Computed values

MgZn2S3 (Cmc21) by AMSET without the carriers' screening of phonons (r²SCAN's bands fitted to HSE06's, with spin-orbit coupling) → electron mobility at 300 K (AMSET) 213 cm²/(V s), maximum n-type power factor at 300 K (AMSET) 2.1 μW/(cm K²), S (AMSET, n_e = 10¹⁹ cm⁻³, T = 300 K) -120 μV K⁻¹, maximum n-type thermoelectric figure of merit at 300 K for an assumed κ_L 0.06, AMSET electron mobility along the second-best axis at 300 K 218 cm²/(V s), polar optical phonon scattering rate of electrons in the pure crystal at 300 K 31.6 per ps
HgCd4Se5 (R3m) by AMSET without the carriers' screening of phonons (r²SCAN's bands fitted to HSE06's, with spin-orbit coupling) → electron mobility at 300 K (AMSET) 559 cm²/(V s), maximum n-type power factor at 300 K (AMSET) 2.7 μW/(cm K²), S (AMSET, n_e = 10¹⁹ cm⁻³, T = 300 K) -67 μV K⁻¹, maximum n-type thermoelectric figure of merit at 300 K for an assumed κ_L 0.07, AMSET electron mobility along the second-best axis at 300 K 598 cm²/(V s), polar optical phonon scattering rate of electrons in the pure crystal at 300 K 31.8 per ps
ordered CdTe0.25S0.75 (I-42m), temperature: 300, bands: hse06, carriers: electrons, doping: 19 by AMSET without the carriers' screening of phonons (r²SCAN's bands fitted to HSE06's, with spin-orbit coupling) → electron mobility at 300 K (AMSET) 315 cm²/(V s), AMSET electron mobility along the second-best axis at 300 K 298 cm²/(V s), Fröhlich scattering fraction for electrons in the impurity-free crystal at 300 K 93 %, polar optical phonon scattering rate of electrons in the pure crystal at 300 K 33.3 per ps, AMSET-calculated mobility at 300 K for an electron concentration of 10¹⁹ cm⁻³ 159 cm²/(V s), electrical conductivity at an electron concentration of 10¹⁹ cm⁻³ and 300 K (AMSET) 255 S/cm
rhombohedral C60 polymer (C) (R-3m) by AMSET without the carriers' screening of phonons (r²SCAN's bands fitted to HSE06's, with spin-orbit coupling) → electron mobility at 300 K (AMSET) 138 cm²/(V s), maximum n-type power factor at 300 K (AMSET) 12.8 μW/(cm K²), S (AMSET, n_e = 10¹⁹ cm⁻³, T = 300 K) -492 μV K⁻¹, maximum n-type thermoelectric figure of merit at 300 K for an assumed κ_L 0.31, AMSET electron mobility along the second-best axis at 300 K 180 cm²/(V s), polar optical phonon scattering rate of electrons in the pure crystal at 300 K 1.7 per ps [lab value: C (diamond, Fd-3m): electron mobility = 1800 cm²/(V s) (298 K)]
Ag2CdSiTe4 (I-42m) by AMSET without the carriers' screening of phonons (r²SCAN's bands fitted to HSE06's, with spin-orbit coupling) → electron mobility at 300 K (AMSET) 760 cm²/(V s), maximum n-type power factor at 300 K (AMSET) 4.7 μW/(cm K²), S (AMSET, n_e = 10¹⁹ cm⁻³, T = 300 K) -85 μV K⁻¹, maximum n-type thermoelectric figure of merit at 300 K for an assumed κ_L 0.13, AMSET electron mobility along the second-best axis at 300 K 758 cm²/(V s), polar optical phonon scattering rate of electrons in the pure crystal at 300 K 18.2 per ps
Cd2SeS (I-42d), temperature: 300, bands: hse06, carriers: electrons, doping: 19 by AMSET without the carriers' screening of phonons (r²SCAN's bands fitted to HSE06's, with spin-orbit coupling) → electron mobility at 300 K (AMSET) 320 cm²/(V s), AMSET electron mobility along the second-best axis at 300 K 309 cm²/(V s), Fröhlich scattering fraction for electrons in the impurity-free crystal at 300 K 93 %, polar optical phonon scattering rate of electrons in the pure crystal at 300 K 34.8 per ps, AMSET-calculated mobility at 300 K for an electron concentration of 10¹⁹ cm⁻³ 167 cm²/(V s), electrical conductivity at an electron concentration of 10¹⁹ cm⁻³ and 300 K (AMSET) 267 S/cm
GeTe (Pnma) by AMSET without the carriers' screening of phonons (r²SCAN's bands fitted to HSE06's, with spin-orbit coupling) → electron mobility at 300 K (AMSET) 328 cm²/(V s), S (AMSET, n_e = 10¹⁹ cm⁻³, T = 300 K) -248 μV K⁻¹, AMSET electron mobility along the second-best axis at 300 K 61 cm²/(V s), polar optical phonon scattering rate of electrons in the pure crystal at 300 K 17.0 per ps, Fröhlich scattering fraction for electrons in the impurity-free crystal at 300 K 75 %, electrical conductivity at an electron concentration of 10¹⁹ cm⁻³ and 300 K (AMSET) 325 S/cm
Sr2La2O5 (Cmce), temperature: 300, carriers: electrons, doping: 19 by AMSET in r²SCAN with spin-orbit coupling → electron mobility at 300 K (AMSET) 11 cm²/(V s), S (AMSET, n_e = 10¹⁹ cm⁻³, T = 300 K) -290 μV K⁻¹, maximum n-type power factor at 300 K (AMSET) 5.8 μW/(cm K²)
defect chalcopyrite HgGa2Te4 (I-4) by AMSET without the carriers' screening of phonons (r²SCAN's bands fitted to HSE06's, with spin-orbit coupling) → electron mobility at 300 K (AMSET) 311 cm²/(V s), maximum n-type power factor at 300 K (AMSET) 13.3 μW/(cm K²), S (AMSET, n_e = 10¹⁹ cm⁻³, T = 300 K) -190 μV K⁻¹, maximum n-type thermoelectric figure of merit at 300 K for an assumed κ_L 0.29, AMSET electron mobility along the second-best axis at 300 K 342 cm²/(V s), polar optical phonon scattering rate of electrons in the pure crystal at 300 K 28.8 per ps
YSc2N3 (P-3m1) by AMSET without the carriers' screening of phonons (r²SCAN's bands fitted to HSE06's, with spin-orbit coupling) → electron mobility at 300 K (AMSET) 695 cm²/(V s), maximum n-type power factor at 300 K (AMSET) 26.9 μW/(cm K²), S (AMSET, n_e = 10¹⁹ cm⁻³, T = 300 K) -194 μV K⁻¹, maximum n-type thermoelectric figure of merit at 300 K for an assumed κ_L 0.71, AMSET electron mobility along the second-best axis at 300 K 692 cm²/(V s), polar optical phonon scattering rate of electrons in the pure crystal at 300 K 9.6 per ps
Ca2P2Se6 (P21/c), temperature: 300, bands: hse06, carriers: electrons, doping: 19 by AMSET without the carriers' screening of phonons (r²SCAN's bands fitted to HSE06's, with spin-orbit coupling) → electron mobility at 300 K (AMSET) 6 cm²/(V s), AMSET electron mobility along the second-best axis at 300 K 4 cm²/(V s), Fröhlich scattering fraction for electrons in the impurity-free crystal at 300 K 98 %, polar optical phonon scattering rate of electrons in the pure crystal at 300 K 190.9 per ps, AMSET-calculated mobility at 300 K for an electron concentration of 10¹⁹ cm⁻³ 5 cm²/(V s), electrical conductivity at an electron concentration of 10¹⁹ cm⁻³ and 300 K (AMSET) 8 S/cm
Cd4BeIn2Te8 (I-4m2), temperature: 300, bands: hse06, carriers: electrons, doping: 19 by AMSET without the carriers' screening of phonons (r²SCAN's bands fitted to HSE06's, with spin-orbit coupling) → electron mobility at 300 K (AMSET) 203 cm²/(V s), AMSET electron mobility along the second-best axis at 300 K 222 cm²/(V s), Fröhlich scattering fraction for electrons in the impurity-free crystal at 300 K 99 %, polar optical phonon scattering rate of electrons in the pure crystal at 300 K 43.3 per ps, AMSET-calculated mobility at 300 K for an electron concentration of 10¹⁹ cm⁻³ 144 cm²/(V s), electrical conductivity at an electron concentration of 10¹⁹ cm⁻³ and 300 K (AMSET) 230 S/cm